Task: estimate the rev-vdW-DF2 result for Ti(CH3)Cl2 adsorbed on Al-terminated γ-TiAl(110).
Answer: longest Ti-Cl bond length in the adsorbate 2.46 Å